Simulation summary

According to HSE06 on r2SCAN+rVV10 geometries, an unsupported 6-cation-layer (001) slab cleaved from ferroelectric o-ZrO2 (Pca21) (polar c axis, 2 NH3 adsorbed on each surface per 27 Å² cell, surfaces labeled by the as-cut polarization) (remark: not checked against measurements; the film left that phase as it relaxed, and what it became depends on the search; sensitive to the arrangement of H) has a vacuum level on the side the polarization points toward minus that on the opposite side of 0.00 eV.
At the r2SCAN+rVV10 level, an unsupported 8-cation-layer (101) slab cleaved from ferroelectric o-HfO2 (Pca21) (bulk P along [001], H2O surface density of 3 per 36 Å² on each of the two faces) (remark: not checked against measurements; it may have no barrier to the lower form; sensitive to the arrangement of H; only metastable) shows a vacuum level on the side the polarization points toward minus that on the opposite side of -2.80 eV.
At the LDA on r2SCAN+rVV10 geometries level, an unsupported 6-cation-layer (001) slab cleaved from ferroelectric o-Hf0.5Zr0.5O2 (Pca21) (polar axis c, Hf and Zr in alternate planes, with 1 × (3 O replaced by 2 N) on each face per 26 Å² cell, faces named by its polarization as cut) (remark: not checked against measurements; the film left that phase as it relaxed, and what it became depends on the search) shows a vacuum level on the side the polarization points toward minus that on the opposite side of 1.36 eV.